OFR2 predicts that TiSrBa5O8 (Immm) (remark: doubtful: it includes the strain energy of another functional's geometry) has an enthalpy of mixing ΔH_mix from the Fm-3m end members Sr6TiO8 and Ba6TiO8 of 10.24 meV atom⁻¹.

HSEsol gives TiSr3Ba3O8 (C2/m) (remark: doubtful: it includes the strain energy of another functional's geometry) an enthalpy of mixing ΔH_mix from the Fm-3m end members Sr6TiO8 and Ba6TiO8 of 27.35 meV atom⁻¹.